Computed values

Compound, Symmetry, Method, Result
C₇H₁₄CuN₄S₂, #4, r²SCAN+rVV10, H 1s orbital occupancy per atom 0.6; occupied H 1s band center relative to the valence band maximum -5.55 eV; S 3p orbital occupancy per atom 4.3; occupied S 3p band center relative to the valence band maximum -2.10 eV
Li₂B₄O₇, #110, r2SCAN meta-GGA, B 2p orbital occupancy per atom 1.1; occupied B 2p band center relative to the valence band maximum -5.24 eV; O 2p orbital occupancy per atom 5.0; occupied O 2p band center relative to the valence band maximum -3.29 eV
Ca₂Pd₆As, #166, r2SCAN meta-GGA, Pd 4d orbital occupancy per atom 9.4; occupied Pd 4d band center relative to the Fermi level -2.93 eV; As 4s orbital occupancy per atom 1.6; occupied As 4s band center relative to the Fermi level -12.44 eV; As 4p orbital occupancy per atom 3.7; occupied As 4p band center relative to the Fermi level -4.69 eV
LiZn(SO₄)F, #62, r2SCAN meta-GGA, Zn 3d orbital occupancy per atom 10; occupied Zn 3d band center relative to the valence band maximum -3.83 eV; S 3p orbital occupancy per atom 1.2; occupied S 3p band center relative to the valence band maximum -6.35 eV; O 2p orbital occupancy per atom 5.0; occupied O 2p band center relative to the valence band maximum -3.10 eV
FeNbF6, P-1, r²SCAN+U, Fe 3d orbital occupancy per atom 6.1; occupied Fe 3d band center relative to the valence band maximum -4.61 eV; Nb 4d orbital occupancy per atom 2.5; occupied Nb 4d band center relative to the valence band maximum -5.66 eV; F 2p orbital occupancy per atom 5.6; occupied F 2p band center relative to the valence band maximum -6.82 eV
La5AuGa4, P4/mmm, r2SCAN meta-GGA, Ga 4s orbital occupancy per atom 1.2; occupied Ga 4s band center relative to the Fermi level -5.92 eV; Ga 4p orbital occupancy per atom 1.9; occupied Ga 4p band center relative to the Fermi level -1.45 eV
Ca₂NiZn, #160, r²SCAN+rVV10, Ni 3d orbital occupancy per atom 9.2; occupied Ni 3d band center relative to the Fermi level -1.61 eV; Zn 3d orbital occupancy per atom 10; occupied Zn 3d band center relative to the Fermi level -7.42 eV
AcSnF7, P21, r2SCAN meta-GGA, Sn 5p orbital occupancy per atom 0.6; occupied Sn 5p band center relative to the valence band maximum -3.20 eV; F 2p orbital occupancy per atom 5.6; occupied F 2p band center relative to the valence band maximum -1.42 eV
Sc2Ir5SiB2, P4/mbm, r2SCAN meta-GGA, Sc 3d orbital occupancy per atom 1.9; occupied Sc 3d band center relative to the Fermi level -3.50 eV; Ir 5d orbital occupancy per atom 7.9; occupied Ir 5d band center relative to the Fermi level -4.01 eV; Si 3p orbital occupancy per atom 2.9; occupied Si 3p band center relative to the Fermi level -5.32 eV
SnHSe₂, #6, r²SCAN+rVV10, Sn 5s orbital occupancy per atom 1.6; occupied Sn 5s band center relative to the valence band maximum -6.68 eV; Sn 5p orbital occupancy per atom 1.9; H 1s orbital occupancy per atom 0.7; occupied H 1s band center relative to the valence band maximum -5.96 eV; Se 4p orbital occupancy per atom 4.4
C₇H₈N₂OS, #14, r²SCAN+rVV10, N 2p orbital occupancy per atom 3.6; occupied N 2p band center relative to the valence band maximum -4.92 eV; S 3p orbital occupancy per atom 3.7; occupied S 3p band center relative to the valence band maximum -3.47 eV
BaMgRuGa₂, #123, r2SCAN meta-GGA, Ga 4p orbital occupancy per atom 2.4; occupied Ga 4p band center relative to the Fermi level -2.29 eV
Ti₂MnCo₅B₂, #127, r2SCAN meta-GGA, B 2p orbital occupancy per atom 2.8; occupied B 2p band center relative to the Fermi level -4.53 eV
Sc2RuPdGa4, Amm2, r2SCAN meta-GGA, Ga 4s orbital occupancy per atom 1.1; occupied Ga 4s band center relative to the Fermi level -6.86 eV; Ga 4p orbital occupancy per atom 2.3; occupied Ga 4p band center relative to the Fermi level -3.15 eV
Ca2PdPtZn, Imm2, r2SCAN meta-GGA, Pd 4d orbital occupancy per atom 9.6; occupied Pd 4d band center relative to the Fermi level -3.11 eV; Pt 5d orbital occupancy per atom 9.4; occupied Pt 5d band center relative to the Fermi level -3.16 eV; Zn 3d orbital occupancy per atom 10; occupied Zn 3d band center relative to the Fermi level -7.34 eV
Tl₂Mn₂TiTe₆, #12, r²SCAN+rVV10, Tl 6s orbital occupancy per atom 1.8; occupied Tl 6s band center relative to the Fermi level -5.26 eV; Tl 6p orbital occupancy per atom 1.2; Mn 3d orbital occupancy per atom 5.4; occupied Mn 3d band center relative to the Fermi level -3.44 eV; Ti 3d orbital occupancy per atom 2.7
Ca₂MnPt₄Ga₃, #115, r2SCAN meta-GGA, Mn 3d orbital occupancy per atom 5.5; occupied Mn 3d band center relative to the Fermi level -3.35 eV; Pt 5d orbital occupancy per atom 9.1; occupied Pt 5d band center relative to the Fermi level -3.71 eV; Ga 4s orbital occupancy per atom 1.4; occupied Ga 4s band center relative to the Fermi level -6.90 eV
Sr₃AsN, #11, r²SCAN+rVV10, As 4s orbital occupancy per atom 1.8; occupied As 4s band center relative to the valence band maximum -9.18 eV; As 4p orbital occupancy per atom 4.9; occupied As 4p band center relative to the valence band maximum -1.14 eV; N 2p orbital occupancy per atom 4.8; occupied N 2p band center relative to the valence band maximum -0.60 eV
K₂AgPbCl₅, #36, r²SCAN+rVV10, K 3p orbital occupancy per atom 6.0; occupied K 3p band center relative to the valence band maximum -12.37 eV; Ag 4d orbital occupancy per atom 9.9; occupied Ag 4d band center relative to the valence band maximum -1.83 eV; Pb 6s orbital occupancy per atom 2.0; occupied Pb 6s band center relative to the valence band maximum -6.54 eV
Ca2Ag4GaAl3, P-4m2, r2SCAN meta-GGA, Ag 4d orbital occupancy per atom 9.7; occupied Ag 4d band center relative to the Fermi level -5.56 eV; Ga 4s orbital occupancy per atom 1.3; occupied Ga 4s band center relative to the Fermi level -6.29 eV; Ga 4p orbital occupancy per atom 2.6; occupied Ga 4p band center relative to the Fermi level -2.78 eV
Fe2Co2Ni2GaAl, P-4m2, r2SCAN meta-GGA, Ga 4s orbital occupancy per atom 1.3; occupied Ga 4s band center relative to the Fermi level -8.04 eV; Ga 4p orbital occupancy per atom 2.9; occupied Ga 4p band center relative to the Fermi level -4.31 eV; Al 3p orbital occupancy per atom 2.8; occupied Al 3p band center relative to the Fermi level -4.20 eV
filled skutterudite PrRu₄P₁₂, -, r2SCAN meta-GGA, Pr 5d orbital occupancy per atom 2.1; occupied Pr 5d band center relative to the Fermi level -3.99 eV; Ru 4d orbital occupancy per atom 7.4; occupied Ru 4d band center relative to the Fermi level -2.45 eV; P 3p orbital occupancy per atom 3.4; occupied P 3p band center relative to the Fermi level -3.94 eV
C₄H₈CuN₄O₈, #15, r²SCAN+rVV10, N 2p orbital occupancy per atom 2.5; occupied N 2p band center relative to the valence band maximum -6.33 eV; H 1s orbital occupancy per atom 0.5; occupied H 1s band center relative to the valence band maximum -6.91 eV
BaCoGa₄, #51, r2SCAN meta-GGA, Ba 5p orbital occupancy per atom 5.9; occupied Ba 5p band center relative to the Fermi level -13.62 eV; Co 3d orbital occupancy per atom 8.0; occupied Co 3d band center relative to the Fermi level -1.60 eV; Ga 4s orbital occupancy per atom 1.2; occupied Ga 4s band center relative to the Fermi level -5.98 eV